Calculated properties

Task: estimate the PBEsol result for TaNb2MoCo8 intermetallic [P3m1] (P = 5 GPa).
Answer: lattice constant a 4.655 Å, lattice constant c 7.584 Å, density 10.90 g/cm³, mean distance to the nearest neighbour 2.441 Å, shortest distance from Mo to its first shell of neighbours 2.721 Å and longest distance from Mo to its first shell of neighbours 2.840 Å